LaBN₂ [P1̄, #2] by r2SCAN -> theoretical Eg (direct) 2.65 eV
ZrTa2 [P-3m1] by r2SCAN -> bulk modulus 149 GPa